With detailed balance with unit sticking on optB88-vdW//rev-vdW-DF2, we obtain for Ni(EtCp)2 adsorbed on Ni-terminated δ-Ni2Si(100) (axes b < a < c) (remark: the same calculation in rev-vdW-DF2 missed its lab check on binding energies) a log10 of the desorption rate constant in s⁻¹ (200 °C) of -2.1, a log10 of the desorption rate constant in s⁻¹ (300 °C) of 1.6 and a log10 of the desorption rate constant in s⁻¹ (400 °C) of 4.3.
Calculations on the hcp Ru(0001) / W-terminated W5Si3-type W5Si3(110) junction (listed from the bottom up, matched at 16:3 surface cells, strained by up to 0.9%, each crystal's close-packed rows turned from the last one's by 9°) with DFT-PBEsol (remark: the same calculation in r2SCAN missed its lab check; an idealized interface; a lower structure may exist) yield a work of adhesion (between the lower Ru and the upper W5Si3) of 5.69 J/m².
With optB88-vdW//rev-vdW-DF2, we obtain for CH$_{3}$CCH on Al/Ir-terminated IrAl(110) (remark: the same calculation in rev-vdW-DF2 missed its lab check on binding energies) a harmonic free energy of adsorption at 10 Pa (200 °C) of -1.21 eV, a harmonic free energy of adsorption at 10 Pa (300 °C) of -0.93 eV and a harmonic free energy of adsorption at 10 Pa (400 °C) of -0.67 eV.
Calculations on the band of the rock of CH3 bonded to N (mixed with the bend of CH bonded to two C and Hf; the 3rd highest in wavenumber of 3 such; 4 modes per cell) at the reacting site after the step O-H* + HfCp(NMe2)3 → O-Hf(C5H5)(NMe2)2* + HNMe2 on Q³ α-cristobalite SiO$_{2}$(101) surface (4.9 SiOH nm⁻²) (1.6 nm² cell) with rev-vdW-DF2 (remark: not checked against measurements; the product may have lower forms) yield an infrared intensity (per cell, field normal to the surface) of 17 km/mol.
Calculations on gaseous TaCl(NH2) (name: amidochlorotantalum) with ωB97X-D3(BJ) (remark: a ground state's spin is unsure) yield a Hirshfeld charge on the Ta atom of 0.29 e, a Hirshfeld charge on the Cl atom of -0.19 e, a Hirshfeld charge on the amido ligand of -0.09 e, a Hirshfeld spin population on the Ta atom of 0.99, a Hirshfeld spin population on the Cl atom of 0.01 and a Hirshfeld spin population on the amido ligand of 0.00.
With r2SCAN+rVV10, we obtain for the reaction Si-C + NH3 → Si-NH2 + H-C of one molecule with one Si-C bond in a-SiCN:H with 21 at.% H (modeled as Si$_{46}$N$_{32}$C$_{26}$H$_{28}$) (at one 1.91 Å bond picked for a low product, with the attacked Si bonded to 2 N and 2 C, and the leaving C to 1 H and 3 Si at angles of 84°, 114° and 122° to the bond) (remark: this method missed its lab check on reaction energies; the glass is a bond-switching model; this glass's gap and easiest reactions may be those of defects) a reaction energy (from the free gas and the empty glass, negative if favourable) of -1.09 eV.
With optB88-vdW//rev-vdW-DF2, we obtain for Br loss from SiH$_{3}$Br* to give SiH$_{3}$* and Br* on the Si-terminated (210) facet of TiSi (axis convention b < c < a) (remark: not checked against measurements) a reaction energy (each species adsorbed separately) of -0.23 eV.
Calculations on the gas-phase reaction [AlMe2(NH2)]2 → 2 AlMe2(NH2) with ωB97M-V//PBE0-D3(BJ) (remark: not checked against measurements) yield a dissociation enthalpy at 298 K of 231.3 kJ/mol, a Gibbs energy of reaction at 298 K and 1 bar of 170 kJ/mol, a Gibbs energy of reaction at 500 K and 1 bar of 129 kJ/mol and a Gibbs energy of reaction at 700 K and 1 bar of 89 kJ/mol.
With CCSD(T)//ωB97X-D3(BJ), we obtain for the gas-phase dissociative ionization e⁻ + GeH3(tBu) → GeH2(tBu) + H⁺ + 2 e⁻ (remark: not checked against measurements) a thermochemical threshold energy at 0 K of 17.22 eV.
Calculations on the reaction SiN(C(CH3)(NCH(CH3)2))(CH(CH3)2)* → iPr-amd* + Si* on Co(0001) (iPr-amd: N,N'-diisopropylacetamidinate) with RPBE//rev-vdW-DF2 (remark: the barrier may be far too high, as the path may not begin at the reactant's lowest pose) yield an activation barrier from the adsorbed reactant of 1.27 eV.
Calculations on SiI$_{2}$N(CH$_{3}$)$_{2}$(ads) → SiIN(CH$_{3}$)$_{2}$(ads) + I(ads) on Si-terminated tetragonal WSi$_{2}$(112) with harmonic transition-state theory on r2SCAN+rVV10//rev-vdW-DF2 (remark: the same calculation in rev-vdW-DF2 missed its lab check on barriers) yield a log10 of the forward rate constant in s⁻¹ (200 °C) of 11.8, a log10 of the forward rate constant in s⁻¹ (300 °C) of 11.9, a log10 of the forward rate constant in s⁻¹ (400 °C) of 12.0 and a log10 of the backward rate constant in s⁻¹ (300 °C, per site at unit coverages) of 9.0.
Calculations on atomic Cl adsorbed on GaAs(100)-(2×2), ending in As dimers with one H each (coverage 0.78 per nm²) with r2SCAN+rVV10 (remark: a bond of the surface opens) yield a net Bader charge on the adsorbate of -0.65 e, a vacuum level shift on adsorption of 0.23 eV and a magnitude of the adsorbate's Hirshfeld spin moment of 0.04 μB.
Calculations on a F dopant on a C site in 4H-SiC (4H polytype, hexagonal (h) C site, charge +1, F relaxed off the site) with DFT-r2SCAN yield an on-site force constant of F (softest direction) of 2.2 eV/Å², an on-site force constant of F (intermediate direction) of 8.4 eV/Å² and an on-site force constant of F (stiffest direction) of 11.3 eV/Å².
With ωB97X-D3(BJ), we obtain for gaseous GeCl3(acac)⁺ (doublet, rearranged, cation of: (acetylacetonato)trichlorogermane) a Hirshfeld charge on the Ge atom of 0.51 e, a least positive Hirshfeld charge on one Cl atom of -0.05 e, a most positive Hirshfeld charge on one Cl atom of -0.01 e, a Hirshfeld spin population on the Ge atom of 0.01 and a Hirshfeld spin population on each Cl atom of 0.00.
With DFT-r2SCAN, we obtain for an O atom (bonded to 2 In and 1 Zn; 3.57 Å from the defect) at interstitial H (charge +1; as a hydroxyl; nearest metals In at 2.5 Å, In at 2.6 Å, Zn at 2.7 Å, In at 2.8 Å and Zn at 2.8 Å) in amorphous 1:1:2 indium-gallium-zinc oxide (remark: not checked against measurements; a learned potential made the glass; without the cell's charged background, about 0.2 eV higher per unit of positive charge; with the core hole its sign may differ) an initial-state O 1s binding-energy shift (relative to its element's mean in the defect-free film) of -0.28 eV and an initial-state O 1s binding-energy shift (relative to the same atom without the defect) of 0.12 eV.
Calculations on the reaction O-H* + WF6 → O-WF5* + HF on disordered RuO$_{2}$ layer on Ru(0001), with 3.8 OH per nm² (a model of ruthenium's native oxide) (1.57 nm² cell) with optB88-vdW//r2SCAN+rVV10 (remark: r2SCAN+rVV10 missed its lab check on barriers; a lower path may exist; includes a rearrangement of the surface; its electronic state is in doubt; one patch of a glass that a learned potential made) yield an activation barrier (from the adsorbed state) of 0.83 eV.